DFT results

compound  symmetry  system  theory  density of states within about 0.4 eV of the Fermi level [states/eV per atom]
Co  Cmcm  no spin  HSE06  0.874
Cu3AgAl3  R3  -  vdW-DF2  0.311